At the RPBE on rescaled r2SCAN geometries level, the Ag-N pair (Ag on Cu's site and interstitial N) in copper (Cu) (space group Fm-3m) (108 atoms in the defect-free supercell) (remark: not checked against measurements; only an order of magnitude, with no vibrational entropy) shows a base-10 logarithm of the mass-action constant for pair formation at 100 °C (dilute solution, concentrations per host atom) of 2.1 and a base-10 logarithm of the mass-action constant for pair formation at 400 °C (dilute solution, concentrations per host atom) of 1.8.

At the r2SCAN+rVV10 level, Sb_3 cluster on the clean AlN(10-10) surface (lowest-energy 3D or upright configuration) shows a shortest Sb-Sb bond length in the cluster of 2.71 Å, a nearest-neighbor distance to a surface N atom of 2.10 Å, a Bader charge transfer from the cluster to the support (positive when the cluster loses electrons) of -0.21 e, a sum of the Hirshfeld spin moments of the cluster atoms of 0.7 μB and an adhesion energy from a single-point free-cluster reference at the supported geometry (positive if bound) of 3.77 eV.

At the r2SCAN with semicore states level, an O atom (bonded to 1 In and 2 Ga at 1.86 to 2.19 Å) (the higher in coupling of 2 such) in amorphous In-Ga-Zn-O (In:Ga:Zn = 2:1:1) (defect-free quenched configuration #6) (remark: such values missed their lab check; a learned potential made the glass) shows a ¹⁷O quadrupole coupling constant (C_Q) of 5.70 MHz.

At the r2SCAN+rVV10 level, one He atom in ZrSiO4 in the amorphous state (saddle-point configuration at one model cell's migration bottleneck, inside a ring containing 5 Zr, 4 Si and 9 O, centre 2.05 Å from the nearest atom of the guest-free glass, minimum guest–host distance 2.22 Å (He–O)) (remark: a learned potential made the glass) shows a He Bader charge of -0.02 e, a Δr_max of the host atoms of 0.20 Å and a distortion energy of the glass matrix of 0.10 eV.